{"formula": "B2N2Se", "sg": "P21", "xc": "DFT (r2SCAN)", "formation energy [eV/atom]": -1.10}
{"formula": "Gd4PdO7", "sg": "C2/m", "xc": "DFT (r2SCAN)", "formation energy [eV/atom]": -3.16}
{"formula": "NiV2Cl6", "sg": "C2/m", "xc": "r2SCAN+U", "formation energy [eV/atom]": -1.42}
{"formula": "ZrNb2O5", "sg": "P-1", "xc": "r2SCAN+rVV10", "formation energy [eV/atom]": -3.01}